First-principles data

With DFT (r2SCAN), we obtain for monoclinic Y$_6$Si$_2$SeS$_3$ [C2/m] a bulk modulus of 81 GPa.
With DFT (r2SCAN), we obtain for rhombohedral Zr$_2$Mo$_3$Co [R$\bar{3}$m] a volume of 17.2 Å³ per atom.
With DFT (r2SCAN), we obtain for tetragonal Cr$_2$CoIr [P4/mmm] a quadrupole coupling size (Co) of 44.4 MHz and a highest NQR line (Co) of 9.47 MHz.
With hybrid DFT (HSE06), we obtain for monoclinic Pb$_7$V$_4$O$_8$F$_{18}$ [P2$_1$/c] a calculated least direct gap of 3.73 eV, a calculated band gap with spin-orbit coupling of 3.68 eV and a calculated least direct gap with spin-orbit coupling of 3.71 eV.